Simulation summary

At the DFT-PBEsol level, a Ta atom occupying a W lattice site (Ta_W) in MoPt2-type WPt2 (1 out of 9) shows a DOS within ~0.4 eV of EF of 0.500 states/eV per atom. According to PBE+D3(BJ), an In atom occupying a Mo lattice site (In_Mo) (site 4 of 4) in ordered MoSe0.75Te1.25 in #6 (doped with 12.5% indium) has a cell parameter a of 6.201 Å, a b lattice parameter of 3.435 Å, a length of lattice vector c of 12.99 Å, an average distance from the dopant site to its 8 nearest neighbors of 2.898 Å and a lattice volume change on a per-atom basis of 2.614 %. At the DFT (r2SCAN) level, the (11-20) CoAg surface in #187 (9.3 Å thick film) shows a DOS within ~0.2 eV of EF of 0.609 states/eV per atom and a maximum atom-resolved spin moment of 1.999 μB. At the DFT-PBEsol level, RuCuAl4 in #97 shows a DOS within ~0.4 eV of EF of 0.490 states/eV per atom. At the rVV10 level, a 2D sheet of TaWMoS6 in #8 (1 monolayer) shows an electron work function of 5.87 eV. In the lab, SiO2 (amorphous) shows an ionisation energy of 9.4 eV. According to DFT (r2SCAN), the (0001) surface of α-quartz SiO2 in P3221 (9.1 Å film) has an E_vac − E_VBM of 8.70 eV. According to DFT (r2SCAN), a neutral Li-site vacancy (V_Li) in LiMnNbO4 in #95 (28 atoms per supercell, pure elements as reference) (remark: doubtful: it includes the strain energy of another functional's geometry) has a defect formation energy of 3.46 eV. According to DFT (r2SCAN), a neutral B interstitial (B_i) in HfZrCN in #123 (32 atoms/cell) has a DOS within ~0.4 eV of EF of 0.238 states/eV per atom. According to DFT-PBE, La3YAl4O12 in Im-3m has an atomic volume of 10.9 Å³/atom. According to DFT-PBEsol, the (100) Hf4AgCu surface in #12 (22.7 Å thick film) has a calculated bandgap of 0.00 eV. At the PBE+D3(BJ) level, a 2D sheet of Sn2GeSSe5 in #8 (1 monolayer) (remark: doubtful) shows an EA of 5.46 eV. At the DFT-PBE level, a (0001) film of Ag (about 12 Å thick, with In for the outermost Ag) shows a mean nearest-neighbour distance of 2.917 Å, a thickness d from the bottommost to the topmost atom of 10.11 Å and a nearest-neighbour distance from a substitution site to the rest of the slab of 3.122 Å.